Computed values

According to SevenNet-l3i5+D3(BJ) (machine-learned potential), cubic sodium selenoantimonate has a formation energy of -0.8 eV per atom.

According to SevenNet-l3i5 (machine-learned potential), LiSr2AgO4 (space group P4/mmm, no. 123) has a formation energy of -1.8 eV per atom.

According to r2SCAN, Sn3Ge6C (space group R3m) (remark: doubtful: it includes the strain energy of another functional's geometry) has a formation energy of 0.4 eV per atom.

According to r2SCAN, Bi2InS4I (space group C2/m) has a formation energy of -0.6 eV per atom.

At the r2SCAN level, Cu3AlS4 (space group I-42m, no. 121) shows a formation energy of -0.6 eV per atom.

According to PBEsol+D3(BJ), BaSr3O4 (space group Cmmm, no. 65) (remark: doubtful: it includes the strain energy of another functional's geometry) has a formation energy of -2.9 eV per atom.

According to r²SCAN+rVV10, Mn2CrTe6 (space group C2/m, no. 12) (remark: doubtful: it includes the strain energy of another functional's geometry) has a formation energy of -0.4 eV per atom.

According to MACE-MPA-0 (machine-learned potential), LaLu2TaO7 (space group Cmcm, no. 63) has a formation energy of -3.6 eV per atom.

According to MS-B86bl, C6H2Br4 (space group P21/c, no. 14) (remark: doubtful: it includes the strain energy of another functional's geometry) has a formation energy of 0.1 eV per atom.

According to HSE06, Cu2HgSiSeTe3 (space group Cc, no. 9) (remark: doubtful: it includes the strain energy of another functional's geometry) has a formation energy of -0.2 eV per atom.

According to r2SCAN, dizirconium silicide (space group I4/mcm, no. 140) has a formation energy of -0.8 eV per atom. Measurements on it find a formation enthalpy of -50 kcal/mol (CuAl2 type, 298 K).

At the PBEsol level, SrIn4Ge3 (space group P4/mmm) shows a formation energy of -0.1 eV per atom.

At the vdW-DF-C09 level, LaBiH2I4 (space group C2/m, no. 12) (remark: doubtful: it includes the strain energy of another functional's geometry) shows a formation energy of -1.2 eV per atom.

According to HSE06+D3(BJ), YZnPTe (space group R-3m) (remark: doubtful: it includes the strain energy of another functional's geometry) has a formation energy of -1.0 eV per atom.

According to PBEsol, MAX-phase Zr2InN has a formation energy of -1.2 eV per atom.

According to vdW-DF-cx, CuPdAu7 (space group P-31m, no. 162) (remark: doubtful: it includes the strain energy of another functional's geometry) has a formation energy of 0.0 eV per atom.